DFT results

[PET-OMAD-S (machine-learned potential)] Hf2Ti4In2C (I4/mmm) (remark: doubtful: it relaxed to a cell whose proportions differ from the given one's by over 8%): C44 = 58.66 GPa, Poisson's ratio (Hill) = 0.311, speed of sound (longitudinal, polycrystalline) = 4.705 km/s, polycrystalline transverse sound velocity = 2.464 km/s, ΘD (elastic) = 318.3 K
[GGA-PBEsol] Cd4HgSTe4 (R3m): C44 = 12.43 GPa, Poisson's ratio (Hill) = 0.353, speed of sound (longitudinal, polycrystalline) = 3.191 km/s, polycrystalline transverse sound velocity = 1.519 km/s, ΘD (elastic) = 159.9 K
[SevenNet-l3i5 (machine-learned potential)] MgLaPd2Ge2 (P-3m1): C44 = 25.97 GPa, Poisson's ratio (Hill) = 0.379, speed of sound (longitudinal, polycrystalline) = 4.050 km/s, polycrystalline transverse sound velocity = 1.789 km/s, ΘD (elastic) = 222.8 K
[MACE-MPA-0 (machine-learned potential)] FeCo5Pd2 (P3m1): C44 = 47.54 GPa, Poisson's ratio (Hill) = 0.333, speed of sound (longitudinal, polycrystalline) = 5.219 km/s, polycrystalline transverse sound velocity = 2.610 km/s, ΘD (elastic) = 376.8 K
[MACE-MPA-0 (machine-learned potential)] Ti3Ir2NiGa3 (P-62m): C44 = 76.40 GPa, Poisson's ratio (Hill) = 0.307, speed of sound (longitudinal, polycrystalline) = 4.831 km/s, polycrystalline transverse sound velocity = 2.549 km/s, ΘD (elastic) = 345.9 K
[PET-OMAD-S (machine-learned potential)] Ti2CAs (R-3m) (remark: doubtful: it relaxed to a cell whose proportions differ from the given one's by over 8%): C44 = 47.18 GPa, Poisson's ratio (Hill) = 0.367, speed of sound (longitudinal, polycrystalline) = 6.184 km/s, polycrystalline transverse sound velocity = 2.833 km/s, ΘD (elastic) = 403.1 K
[PET-OMAD-S (machine-learned potential)] RhPtAg (P4/nmm): C44 = 79.51 GPa, Poisson's ratio (Hill) = 0.318
[PET-OMAD-S (machine-learned potential)] Ru3Ga (P63/mmc) (remark: doubtful: the cell is unstable against strain in DFT): C44 = 78.48 GPa, Poisson's ratio (Hill) = 0.366